We ran DFT (PBEsol) on orthorhombic Cu$_{3}$Rh (Cmmm, No. 65) (biaxially strained by +0.75% in the (001) plane) and found that its DOS near E$_{F}$ (about ±0.2 eV) is 0.726 states/eV per atom, its mean carrier speed at the Fermi energy is 3.868 10⁵ m/s, its elastic strain energy is 0.980 meV atom⁻¹ and its average in-plane stress (σ$_{xx}$ + σ$_{yy}$)/2 (tensile > 0) is 2.077 GPa.
We ran r2SCAN meta-GGA on Y3NTe3 (P-62m) and found that its average electron effective mass is 0.27 m_0.
We ran MACE-MPA-0 (machine-learned potential) on TiSiN2O (Cm) and found that its mean atomic volume is 13 Å^3/atom.
When rhombohedral ordered Si$_{0.5}$Ge$_{0.5}$ (R-3m, No. 166) is calculated with GFN1-xTB (tight binding), the bulk modulus B$_{0}$ is 78 GPa.
We ran BLYP on rhombohedral Nb$_{2}$LiKO$_{6}$ (R3, No. 146) and found that its formation energy is -2.8 eV atom⁻¹.
We ran DFT (PBEsol) on monoclinic Co$_{7}$Rh (C2/m, No. 12) ([001] axis strained by +2%, remaining dimensions unchanged) and found that its net spin moment is 1.6 μ_B/atom.
When GeSnO2 (Cmc21) is calculated with rVV10, the formation energy is -1.3 eV atom⁻¹.
We ran DFT (PBE) on MgSnO3 (R3c) (-1% uniaxial strain along [0001]) (remark: doubtful) and found that its frequency of the lowest Γ-point optical mode (negative values denote imaginary frequencies) is 180.3 cm⁻¹.
We ran RPBE on ZrHfO4 (I-4m2) and found that its calculated E$_{g}$ is 4.1 eV.
When CdZnO2 (P-4m2) is calculated with DFT (PBE) (remark: doubtful: it includes the strain energy of another functional's geometry), the formation energy is -1.2 eV atom⁻¹.
When t-HfO$_{2}$ (-3% (001) biaxial strain, out-of-plane dimension fixed) is calculated with PW91, the elastic strain energy is 39.80 meV atom⁻¹ and the average in-plane stress (σ$_{xx}$ + σ$_{yy}$)/2 (tensile > 0) is -20.26 GPa.
When Sb4Bi3Br3 (C2/m) (at 2 GPa) is calculated with DFT (PBE), the lattice constant a is 22.77 Å, the lattice parameter b is 3.975 Å, the c lattice constant is 7.075 Å, the theoretical density is 7.113 g/cm3, the mean nearest-neighbour (NN) spacing is 3.028 Å and the d$_{min}$(Bi–first shell) is 3.002 Å.